Calculated properties

Within RPBE, the (112) surface of La2Pd4GaGe3 in P-4m2 is found to have an E_ads(H) from RPBE of -0.08 eV. P(i) in Zr4AlN3 in P6_3/mmc was studied in r2SCAN, where its binding energy Eb of one inserted P atom equals 0.48 eV, its relaxation volume of one P interstitial equals 1.9 Å^3 and its net cell magnetic moment change ΔM for one added P atom equals 0.00 μB.